Within r2SCAN+U, tetragonal K$_{2}$MnCl$_{2}$F$_{2}$ (space group I4/mmm) is found to have an electron density of states mass of 0.48 m_e, an effective density of conduction states at 300 K of 8.4e+18 per cm³, a distance to the next conduction band of its spin of 0.37 eV, a hole mass of 6.2 m_e, a hole density of states mass of 5.4 m_e and an effective density of valence states at 300 K of 3.2e+20 per cm³.
orthorhombic NiAlS$_{2}$ (space group I2$_{1}$2$_{1}$2$_{1}$) was studied in DFT (r2SCAN), where its magnetisation equals 0.16 T.
Within r2SCAN+rVV10, monoclinic Tl$_{5}$SbS$_{6}$ (space group C2/m) is found to have an electrons per atom (filled shells, Tl 6s) of 1.6, a band centre from the valence band top (filled shells, Tl 6s) of -5.36 eV, an electrons per atom (filled shells, Tl 6p) of 1.2, an electrons per atom (filled shells, Sb 5s) of 1.9, a band centre from the valence band top (filled shells, Sb 5s) of -8.06 eV and an electrons per atom (filled shells, Sb 5p) of 2.3.
Within r2SCAN+U, post-perovskite Fe$_{2}$O$_{3}$ (remark: elastically unstable) is found to have an elastic constant (C11) of 490 GPa, an elastic constant (C12) of 115 GPa, an elastic constant (C13) of 122 GPa, an elastic constant (C22) of 372 GPa, an elastic constant (C23) of 136 GPa and an elastic constant (C33) of 235 GPa.
BiCrSnO6 (space group P42nm) was studied in r2SCAN+U, where its electrons per atom (filled shells, Bi 6s) equals 1.0, its band centre from the valence band top (filled shells, Bi 6s) equals -9.71 eV, its electrons per atom (filled shells, Bi 6p) equals 1.1, its band centre from the valence band top (filled shells, Bi 6p) equals -4.89 eV, its electrons per atom (filled shells, Cr 3d) equals 4.0 and its band centre from the valence band top (filled shells, Cr 3d) equals -2.10 eV.
Within DFT (r2SCAN), Mg2TiGa (space group P4/mmm) (remark: metallic, and in good metals electrons carry most of the heat) is found to have an electronic thermal conductivity by Wiedemann Franz at 300 K of 38 W/(m K), a bulk over shear modulus of 1.36, a longitudinal sound speed of 6.04 km/s, a transverse sound speed of 3.68 km/s, a mean sound speed of 4.06 km/s, a Debye temperature of 462 K and a minimum lattice thermal conductivity of 1.1 W/(m K).
Within DFT (r2SCAN), hexagonal Hf$_{6}$AuSn$_{2}$ (space group P$\bar{6}$2m) is found to have a volume of 22 Å³ per atom.
Within hybrid DFT (HSE06), orthorhombic Ag$_{5}$BiTe$_{4}$ (space group Pmmn) is found to have a calculated least direct gap of 0.66 eV, a calculated band gap with spin-orbit coupling of 0.35 eV and a calculated least direct gap with spin-orbit coupling of 0.63 eV.